We ran GGA-PBEsol on La3ZnIn2 [P4/mmm] (+2.25% biaxial strain in the (001) plane, other dimensions held) and found that its near-Fermi-level density of states (DOS, window half-width ≈ 0.2 eV) is 0.915 states/eV per atom, its strain energy Es is 9.267 meV per atom and its average in-plane stress (tensile positive) is 2.238 GPa.
When CaLaPd [I4mm] is calculated with HSE, the near-Fermi-level density of states (DOS, window half-width ≈ 0.2 eV) is 0.784 states/eV per atom and the mean Fermi speed is 3.950 10⁵ m/s.